Computed values

Task: estimate the MS-B86bl result for W7Rh6 intermetallic [R-3m].
Answer: calculated band gap 0.00 eV

Task: estimate the r2SCAN result for VF3 [Pm-3m].
Answer: calculated band gap 0.00 eV

Q: What does HSE03 give for niobium phosphide (NbP2) [C2/m] (under biaxial strain of +1% in the (001) plane) (remark: doubtful: the cell isn't fully relaxed)?
A: The calculated band gap is 0.00 eV.

Task: estimate the PBEsol result for scheelite-type MoSrO4 [I41/a] (under 4 GPa).
Answer: calculated band gap 3.71 eV

Task: estimate the HSE06 result for ZrTaNb6 intermetallic [Amm2] (under +2.4% shear between [001] and [010]).
Answer: calculated band gap 0.00 eV

Task: estimate the mBEEF result for D024 TiPt3 [P63/mmc] (+1.5% biaxial strain in the (10-10) plane).
Answer: calculated band gap 0.00 eV

Task: estimate the HSE06 result for silver aluminum sulfide (AgAl2S4) [P-42m] (under biaxial strain of +1.5% in the (001) plane).
Answer: calculated band gap 0.00 eV

Task: estimate the MS0 result for yttrium cobalt silicide (YCo2Si2) [I4/mmm].
Answer: calculated band gap 0.00 eV